{"compound": "stack of monoclinic ZrO2(001) on amorphous SiO2", "system": "interface 2", "method": "TASK", "remark": "one small model of the interface; the same calculation in HSE06 missed its lab check", "valence band offset (VBM of monoclinic ZrO2 less that of amorphous SiO2) [eV]": 0.54, "conduction band offset (CBM of amorphous SiO2 less that of monoclinic ZrO2) [eV]": 3.04}
{"compound": "stack of nitrided SiO2 on Si(110)", "system": "interface 1", "method": "HISS", "remark": "one small model of the interface; the same calculation in HSE06 missed its lab check", "valence band offset (VBM of Si less that of amorphous SiO2) [eV]": 3.94, "conduction band offset (CBM of amorphous SiO2 less that of Si) [eV]": 3.19}
{"compound": "stack of SiO2 on relaxed Si0.5Ge0.5(001)", "system": "interface 2", "method": "HSE06", "remark": "one small model of the interface; the alloy is an ordered stand-in; this method missed its lab check", "valence band offset (VBM of Si0.5Ge0.5 less that of amorphous SiO2) [eV]": 4.26, "conduction band offset (CBM of amorphous SiO2 less that of Si0.5Ge0.5) [eV]": 2.28}
{"compound": "a stack of pseudomorphic GaP on Si(001)", "system": "interface 1", "method": "HSE06", "remark": "this method missed its lab check", "valence band offset (VBM of Si less that of GaP) [eV]": 0.76}
{"compound": "In₀.₅Ga₀.₅As grown pseudomorphically on InP(001)", "system": "interface 1", "method": "r²SCAN", "remark": "the alloy is an ordered stand-in; the same calculation in HSE06 missed its lab check", "valence band offset (VBM of In0.5Ga0.5As less that of InP) [eV]": 0.42}
{"compound": "stack of orthorhombic Hf0.5Zr0.5O2(100) on amorphous SiO2", "system": "interface 1", "method": "TASK", "remark": "one small model of the interface; the same calculation in HSE06 missed its lab check", "valence band offset (VBM of orthorhombic Hf0.5Zr0.5O2 less that of amorphous SiO2) [eV]": 0.56, "conduction band offset (CBM of amorphous SiO2 less that of orthorhombic Hf0.5Zr0.5O2) [eV]": 2.74}
{"compound": "stack of amorphous SiO2 on β-Ga2O3(001)", "system": "interface 1", "method": "TASK", "remark": "one small model of the interface; the same calculation in HSE06 missed its lab check", "valence band offset (VBM of β-Ga2O3 less that of amorphous SiO2) [eV]": 0.23, "conduction band offset (CBM of amorphous SiO2 less that of β-Ga2O3) [eV]": 4.05}
{"compound": "a-Al₂O₃/a-InGaZn₄O₇ stack", "system": "interface 2", "method": "r²SCAN", "remark": "one small model of the interface; the same calculation in HSE06 missed its lab check", "valence band offset (VBM of amorphous InGaZn4O7 less that of amorphous Al2O3) [eV]": 0.14, "conduction band offset (CBM of amorphous Al2O3 less that of amorphous InGaZn4O7) [eV]": 2.91}
{"compound": "BN monolayer on a polar single-layer CuInP₂Se₆ substrate", "system": "√7×√7 on 1×1 cells, rotated by 19°, the polar layer strained to fit, the polar layer's dipole away from BN, which lies on its side without the Cu", "method": "optB86b-vdW", "remark": "not checked against measurements", "valence band offset (BN's edge minus the polar layer's) [eV]": -0.110, "valence band edge of BN relative to the vacuum below the polar layer [eV]": -5.848, "conduction band offset (BN's edge minus the polar layer's) [eV]": 3.843, "conduction band edge of BN relative to the vacuum below the polar layer [eV]": -1.147}
{"compound": "single-layer InSe on top of polar single-layer α-In₂Se₃", "system": "1×1 on 1×1 cells, the polar layer strained to fit, the polar layer's dipole away from InSe, which lies on its sixfold side", "method": "HSE06 on r2SCAN+rVV10 geometries", "remark": "not checked against measurements", "valence band offset (InSe's edge minus the polar layer's) [eV]": 0.527, "valence band edge of InSe relative to the vacuum below the polar layer [eV]": -4.999}
{"compound": "monolayer H-WTe2 on a polar monolayer of α-In2Se3", "system": "2×2 on √3×√3 cells, rotated by 30°, the polar layer strained to fit, the polar layer's dipole towards H-WTe2, which lies on its fourfold side", "method": "rev-vdW-DF2 with spin-orbit coupling", "remark": "not checked against measurements", "valence band offset (H-WTe2's edge minus the polar layer's) [eV]": 0.546, "valence band edge of H-WTe2 relative to the vacuum below the polar layer [eV]": -5.919}
{"compound": "a stack of h-BN on monolayer MoS2", "system": "interface 1", "method": "HSE06+D3(BJ)", "remark": "this method missed its lab check", "valence band offset (VBM of monolayer MoS2 less that of h-BN) [eV]": 0.41, "conduction band offset (CBM of h-BN less that of monolayer MoS2) [eV]": 3.00}
{"compound": "HfO₂/SiO₂ stack on a (110)-oriented silicon substrate, with SiO₂ next to the silicon", "system": "interface 4, the lower (110) face of Si against SiO2", "method": "TASK", "remark": "one small model of the interface; the same calculation in HSE06 missed its lab check", "valence band offset (VBM of Si less that of amorphous SiO2) [eV]": 3.37, "conduction band offset (CBM of amorphous SiO2 less that of Si) [eV]": 4.12}
{"compound": "PtS₂ monolayer on a polar single-layer CuInP₂S₆ substrate", "system": "√3×√3 on 1×1 cells, rotated by 30°, the polar layer strained to fit, the polar layer's dipole away from PtS2, which lies on its side without the Cu", "method": "r2SCAN+rVV10", "remark": "not checked against measurements", "valence band offset (PtS2's edge minus the polar layer's) [eV]": 0.128, "valence band edge of PtS2 relative to the vacuum below the polar layer [eV]": -5.904, "conduction band offset (PtS2's edge minus the polar layer's) [eV]": 0.000, "conduction band edge of PtS2 relative to the vacuum below the polar layer [eV]": -3.969}
{"compound": "a stack of Al2O3 on In0.5Ga0.5As(110)", "system": "interface 2, the lower (110) face of In0.5Ga0.5As against Al2O3", "method": "TASK", "remark": "one small model of the interface; the alloy is an ordered stand-in; the same calculation in HSE06 missed its lab check", "valence band offset (VBM of In0.5Ga0.5As less that of amorphous Al2O3) [eV]": 2.85, "conduction band offset (CBM of amorphous Al2O3 less that of In0.5Ga0.5As) [eV]": 2.44}
{"compound": "monolayer WS2 on a polar monolayer of α-In2Se3-type Ga2S3", "system": "2×2 on √3×√3 cells, rotated by 30°, the polar layer strained to fit, the polar layer's dipole away from WS2, which lies on its sixfold side", "method": "r2SCAN+rVV10", "remark": "not checked against measurements", "valence band offset (WS2's edge minus the polar layer's) [eV]": 1.330, "valence band edge of WS2 relative to the vacuum below the polar layer [eV]": -4.423, "conduction band offset (WS2's edge minus the polar layer's) [eV]": 1.174, "conduction band edge of WS2 relative to the vacuum below the polar layer [eV]": -2.464}
{"compound": "MoS₂ monolayer on a polar single-layer CuInP₂S₆ substrate", "system": "2×2 on 1×1 cells, the polar layer strained to fit, the polar layer's dipole towards MoS2, which lies on its side with the Cu", "method": "rev-vdW-DF2 with spin-orbit coupling", "remark": "not checked against measurements", "valence band offset (MoS2's edge minus the polar layer's) [eV]": 0.126, "valence band edge of MoS2 relative to the vacuum below the polar layer [eV]": -6.454, "conduction band offset (MoS2's edge minus the polar layer's) [eV]": 0.443, "conduction band edge of MoS2 relative to the vacuum below the polar layer [eV]": -4.774}
{"compound": "polar α-In₂Se₃-type monolayer Al₂Se₃ covered with a monolayer of MoS₂", "system": "2×2 on √3×√3 cells, rotated by 30°, the polar layer strained to fit, the polar layer's dipole away from MoS2, which lies on its sixfold side", "method": "HSE06 on r2SCAN+rVV10 geometries", "remark": "not checked against measurements", "valence band offset (MoS2's edge minus the polar layer's) [eV]": 0.574, "valence band edge of MoS2 relative to the vacuum below the polar layer [eV]": -4.307, "conduction band offset (MoS2's edge minus the polar layer's) [eV]": 0.529, "conduction band edge of MoS2 relative to the vacuum below the polar layer [eV]": -2.147}
{"compound": "stack of HfO2/SiO2 on Si0.75Ge0.25(001) strained to Si", "system": "interface 1, the upper (001) face of Si0.75Ge0.25 against SiO2", "method": "r²SCAN", "remark": "one small model of the interface; the alloy is an ordered stand-in; the same calculation in HSE06 missed its lab check", "valence band offset (VBM of Si0.75Ge0.25 less that of amorphous SiO2) [eV]": 3.60, "conduction band offset (CBM of amorphous SiO2 less that of Si0.75Ge0.25) [eV]": 2.19}
{"compound": "monolayer H-MoTe2 on a polar monolayer of CuInP2S6", "system": "√3×√3 on 1×1 cells, rotated by 30°, the polar layer strained to fit, the polar layer's dipole towards H-MoTe2, which lies on its side with the Cu", "method": "rev-vdW-DF2", "remark": "not checked against measurements", "valence band offset (H-MoTe2's edge minus the polar layer's) [eV]": 0.857, "valence band edge of H-MoTe2 relative to the vacuum below the polar layer [eV]": -5.658, "conduction band offset (H-MoTe2's edge minus the polar layer's) [eV]": 0.197, "conduction band edge of H-MoTe2 relative to the vacuum below the polar layer [eV]": -4.509}
{"compound": "stack of HfO2 on In-terminated InP(001)", "system": "interface 2, the lower cation-terminated (001) face of InP against HfO2", "method": "HISS", "remark": "one small model of the interface; the same calculation in HSE06 missed its lab check", "valence band offset (VBM of InP less that of amorphous HfO2) [eV]": 1.92, "conduction band offset (CBM of amorphous HfO2 less that of InP) [eV]": 2.74}
{"compound": "stack of nitrided SiO2 on 4H-SiC(11-20)", "system": "interface 1", "method": "HISS", "remark": "one small model of the interface; the same calculation in HSE06 missed its lab check", "valence band offset (VBM of 4H-SiC less that of amorphous SiO2) [eV]": 2.92, "conduction band offset (CBM of amorphous SiO2 less that of 4H-SiC) [eV]": 1.95}
{"compound": "SnSe₂ monolayer on a polar single-layer CuInP₂Se₆ substrate", "system": "√3×√3 on 1×1 cells, rotated by 30°, the polar layer strained to fit, the polar layer's dipole away from SnSe2, which lies on its side without the Cu", "method": "rev-vdW-DF2 with spin-orbit coupling", "remark": "not checked against measurements", "valence band offset (SnSe2's edge minus the polar layer's) [eV]": 0.087, "valence band edge of SnSe2 relative to the vacuum below the polar layer [eV]": -5.656, "conduction band offset (SnSe2's edge minus the polar layer's) [eV]": 0.150, "conduction band edge of SnSe2 relative to the vacuum below the polar layer [eV]": -4.949}
{"compound": "Al₀.₂₅Ga₀.₇₅N grown pseudomorphically on GaN(0001)", "system": "interface 1, the Ga face, (0001), of GaN against Al0.25Ga0.75N", "method": "TASK", "remark": "the alloy is an ordered stand-in; the same calculation in HSE06 missed its lab check", "valence band offset (VBM of GaN less that of Al0.25Ga0.75N) [eV]": 0.22}